DFT results

Task: estimate the HISS result for the Sc-Ir-Co compound Sc₂IrCo in Fm-3m, cubic.
Answer: net magnetization 0.05 μB/atom